RPBE on r²SCAN geometries run on titanium monosilicide (TiSi) (Pnma), vacancy-mediated migration of Cu, replacing silicon, paired with a silicon vacancy, with b < c < a (remark: not checked against measurements; an upper bound; activation energies built on it missed their lab check) finished: migration energy along [010] = 2.73 eV, upper limit on the migration energy for diffusion in all three dimensions = 2.74 eV
optB86b-vdW on r²SCAN geometries run on titanium diboride (TiB₂) (P6/mmm), vacancy-mediated migration of Ir, Ti-site substitutional–vacancy pair, vacancy also on the Ti site (remark: not checked against measurements; activation energies built on it missed their lab check) finished: Em in the (001) plane = 5.54 eV, upper limit on the migration energy for diffusion in all three dimensions = 8.89 eV, highest transition-state energy among the impurity hops, referenced to the ground-state impurity–vacancy complex = 4.27 eV
r²SCAN+rVV10 run on N adatom on clean TiC(100), 0.82 adsorbates per nm² (remark: this method missed its lab check; a bond of the surface opens) finished: electronic adsorption energy ΔE_ads, exothermic negative = -5.08 eV, Ead referenced to 0.5 N₂ = -0.29 eV
RPBE//r²SCAN+rVV10 run on HfF4(100), reaction Hf(THF)* + THF(g) → Hf(THF)2* at a top Hf atom (originally bonded to 6 F), 1.52 nm² cell (remark: not checked against measurements) finished: reaction energy ΔE for taking up the ligand = 0.39 eV
ωB97M-V//ωB97X-D3(BJ) run on the gas-phase protolysis Nb(OH)F4 + H2O → Nb(OH)2F3 + HF finished: Eckart transmission coefficient for the highest-energy transition state at 100 °C = 1, Eckart transmission coefficient for the highest-energy transition state at 200 °C = 1, Eckart transmission coefficient for the highest-energy transition state at 300 °C = 1, Eckart transmission coefficient for the highest-energy transition state at 400 °C = 1
r²SCAN with HSE06 band edges run on zinc-blende boron phosphide, Rh at the B position (remark: a charge may not be stable) finished: lowest value of q among the stable charge states = -1 e
HISS run on V_S with NH added near the interface between amorphous HfO₂ and monolayer WS₂, z = 1.5 Å into the WS₂ monolayer, with z = 0 at interface 1 (remark: one site in one model; the passivant doesn't stay bonded at the defect; includes a wider rearrangement of the stack; the same calculation in HSE06 missed its lab check) finished: (+1/0) charge transition level above the VBM of monolayer WS₂ = 0.32 eV
r²SCAN ΔSCF on HSE06 geometries run on La-doped HfO₂/SiO₂ gate stack on Si(001), O atom (bonded to 2 Si at 1.64 to 1.65 Å with an angle of 144°; 2.0 Å from the defect's centre; 0.1 Å into the Si from the Si/SiO2 interface at the channel's upper face) at a Si dangling bond (backed by two Si and one O) with added F (charge 0; 0.1 Å into the amorphous SiO2 from the Si/SiO2 interface at the channel's upper face) in a stack (remark: atoms' shifts narrowly missed their lab check; one small model of the interface) finished: ΔBE (O 1s, same atom, with defect minus without) = 0.17 eV